First-principles data

rhombohedral As3Ga7P4 (R3m) by PBEsol => bulk modulus 78 GPa